InSc2N3 in C2/m, monoclinic
functional: DFT-HSE06
ΔHf: -1.28 eV atom⁻¹

CoMoP in P-62m, hexagonal
functional: DFT (LDA)
remark: doubtful: it includes the strain energy of another functional's geometry
ΔHf: -0.74 eV atom⁻¹

BiLiS in P21/m, monoclinic
functional: DFT (LDA)
ΔHf: -0.77 eV atom⁻¹

NbWMo3 in Cmcm
functional: optB86b-vdW
remark: doubtful: it includes the strain energy of another functional's geometry
ΔHf: -0.09 eV atom⁻¹

Au2VNb2 in I4/mmm, tetragonal
functional: DFT-r2SCAN
ΔHf: -0.15 eV atom⁻¹

GaRuSc in Imma, orthorhombic
functional: r2SCAN-L
remark: doubtful: it includes the strain energy of another functional's geometry
ΔHf: -0.58 eV atom⁻¹

ZnY5 in P4/mmm, tetragonal
functional: DFT (LDA)
ΔHf: -0.11 eV atom⁻¹

half-Heusler SnIrTa
functional: RPA@r2SCAN
ΔHf: -0.59 eV atom⁻¹

MoSnS3Te in P3m1, trigonal
functional: revTPSS
remark: doubtful: it includes the strain energy of another functional's geometry
ΔHf: -0.33 eV atom⁻¹

ZnCu2GeTe2Se2 in P1, triclinic
functional: DFT-PBEsol
ΔHf: -0.23 eV atom⁻¹

B2 GaCo
functional: MACE-MPA-0 (machine-learned potential)
ΔHf: -0.29 eV atom⁻¹
experiment: formation enthalpy = -71 kJ/mol, or -0.37 eV/atom (B2)

Cu3AsTe2Se2 in C2, monoclinic
functional: r2SCAN+D3(BJ)-ATM
ΔHf: -0.11 eV atom⁻¹

Ca3Cd2P4 in C2/m
functional: DFT-HSE06
ΔHf: -0.85 eV atom⁻¹

Cu3TlS2 in C2/m, monoclinic
functional: r2SCAN+SOC
remark: doubtful: it includes the strain energy of another functional's geometry
ΔHf: -0.28 eV atom⁻¹
experiment: formation enthalpy = -159.2 kJ/mol (298 K, EMF)

Zn4HgCdS2Te4 in C222, orthorhombic
functional: DFT (LDA)
remark: doubtful: it includes the strain energy of another functional's geometry
ΔHf: -0.42 eV atom⁻¹

Sc3MgAg2 in P4/mmm
functional: PET-MAD-S 1.6 (machine-learned potential)
ΔHf: -0.20 eV atom⁻¹